Calculated properties

Cs2KP (P63/mmc) by r²SCAN+rVV10 → average electron effective mass 0.24 m_0
β-Al2Te3 (P21/c) by r²SCAN+rVV10 → average electron effective mass 0.84 m_0
WNCl3 (P-1) by r²SCAN+rVV10 → average electron effective mass 5.70 m_0
ZnGeTeO6 (P312) by DFT (r2SCAN) → average electron effective mass 0.29 m_0
AgMgCr2O8 (C2/m) by DFT (r2SCAN) → average electron effective mass 14.00 m_0
Rb2ReI4Br2 (C2/m) by r²SCAN+rVV10 → average electron effective mass 3.20 m_0
CuZrF6 (P-1) by DFT (r2SCAN) → average electron effective mass 28.00 m_0
BaErFe4O7 (C2) by r²SCAN+U → average electron effective mass 12.00 m_0
Sr3InCrO6 (R-3c) by r²SCAN+U → average electron effective mass 0.45 m_0
KHg2AlS4 (I222) by r²SCAN+rVV10 → average electron effective mass 0.29 m_0
SrHfS3 (P21/m) by DFT (r2SCAN) → average electron effective mass 0.56 m_0
ordered Cs1.5Rb0.5TcO4 (C2/m) by DFT (r2SCAN) → average electron effective mass 3.50 m_0
TlGeF3 (P21/m) by r²SCAN+rVV10 → average electron effective mass 0.96 m_0
Sr2CeThN4 (P2/m) by DFT (r2SCAN) → average electron effective mass 6.00 m_0
SmTaO4 (P2/c) by DFT (r2SCAN) → average electron effective mass 1.60 m_0
C5H7BrO2Pd (P-1) by r²SCAN+rVV10 → average electron effective mass 2.30 m_0
TlCa2AcTe4 (P2/m) by r²SCAN+rVV10 → average electron effective mass 0.45 m_0
C6H12O2 (P-1) by r²SCAN+rVV10 → average electron effective mass 6.70 m_0
CsIn2TiBr6 (Cm) by r²SCAN+U+rVV10 → average electron effective mass 26.00 m_0
BiMg2O2(PO4) (Pnma) by DFT (r2SCAN) → average electron effective mass 0.95 m_0
Ba2Si (Pnma) by DFT (r2SCAN) → average electron effective mass 0.32 m_0
Co3Fe(PO4)4 (Pm) by r²SCAN+U → average electron effective mass 22.00 m_0
Sr4AlTaO8 (Cmmm) by DFT (r2SCAN) → average electron effective mass 1.20 m_0
Zr2Pd2AlSb (I-42d) by DFT (r2SCAN) → average electron effective mass 0.68 m_0